DFT results

In the lab, unstrained LiTaO3 (R3c) shows a band gap of 4.7 eV. According to DFT (PBEsol), ferroelectric LiTaO3 [R3c] (-2.4% biaxial strain in the (11-20) plane) has a calculated energy gap of 3.80 eV. According to TPSS, K3 O9 Ta1 V2 [P4/mmm] (remark: doubtful: the gap is so narrow that the bands may be crossed or inverted) has a calculated energy gap of 0.09 eV. According to DFT (PBEsol), N1 Zr2 [P4₂/mnm] (uniaxial [001] strain of +1.2%) has a calculated energy gap of 0.00 eV. Measurements on unstrained SrSe (NaCl type, Fm-3m) find a band gap of 3.81 eV (single crystal, 2 K, indirect, X conduction band to Γ valence band). According to PBE0, rock-salt SrSe [Fm-3m] (+3% biaxial strain in the (001) plane, other dimensions held) has a calculated energy gap of 4.25 eV. According to DFT-LDA, Al1 As1 In2 Sb2 [Imm2] (at a pressure of 4.5 GPa) has a calculated energy gap of 0.47 eV. At the DFT (PBE) level, Ge1 Pt4 Si3 [Pm] (+1.5% isotropic strain within the (001) plane) shows a calculated energy gap of 0.00 eV. When unstrained AgCl (rock-salt, Fm-3m) is measured, the band gap is 3.2 eV (300 K, indirect). At the B3LYP level, rock-salt AgCl [Fm-3m] (+1.6% biaxial strain in the (111) plane) shows a calculated energy gap of 2.69 eV. At the DFT (PBEsol) level, K1 Mg1 P1 [P4/nmm] (biaxially strained by -4.5% in the (110) plane, cell otherwise fixed) shows a calculated energy gap of 1.94 eV. At the PBEsol+U level, vanadium monoxide (VO) [I4̄m2] shows a calculated energy gap of 0.00 eV. At the PBEsol+D3(BJ) level, Al2 S1 Se1 [P6̄m2] (+3% isotropic strain within the (0001) plane) shows a calculated energy gap of 0.83 eV. Experiment gives GeO2 (amorphous) an optical gap of 5.63 eV. At the PBE0 level, germania (GeO₂) [I4₁/amd] shows a calculated energy gap of 5.05 eV. According to HSE06@PBE, Mg1 Se2 Zn1 [Cm] (uniaxial [001] strain of -1.2%) has a calculated energy gap of 2.81 eV. According to PW91, Cd4Te3Se [P-43m] (+3% biaxial strain in the (111) plane) has a calculated energy gap of 0.45 eV. Measurements on SnO (P4/nmm) at ambient pressure find a band gap of 0.7 eV. At the GW (G0W0@PBE) level, SnO [Cmc21] (at 6 GPa) shows a calculated energy gap of 1.05 eV. According to HSE06@PBE, Ag1 F2 Li1 [P4/mmm] has a calculated energy gap of 2.14 eV. At the PBE0@PBE level, GaAl5P3As3 [P3m1] (-2% biaxial strain in the (0001) plane) shows a calculated energy gap of 2.47 eV. According to HSE06@PBE, beta-germanium(IV) nitride has a calculated energy gap of 3.64 eV. According to GW (G0W0@PBE), B2 N1 P1 [R3m] has a calculated energy gap of 1.22 eV. In experiments on TaB (Cmcm), the band gap is 0 eV (a metal, no gap). According to PBEsol+SOC, tantalum monoboride (TaB) [Fm3̄m] has a calculated energy gap of 0.00 eV. At the r2SCAN+rVV10 level, Bi3 Ge1 S7 Sb1 [P3m1] shows a calculated energy gap of 0.82 eV. According to HSE06@PBE, KTlTeCl6 [P42/mmc] (at 4.5 GPa) has a calculated energy gap of 2.69 eV. According to DFT (PBE), Cs2BaZrS4 [P-3m1] (at 0.5 GPa) has a calculated energy gap of 0.00 eV. Experiment gives Si (Fd-3m) a band gap of 1.14 eV (diamond). At the HSE06@PBE level, diamond cubic silicon [Fd3̄m] shows a calculated energy gap of 1.16 eV. According to DFT (PBE), O2 Sc2 Se1 [I4̄m2] has a calculated energy gap of 0.81 eV.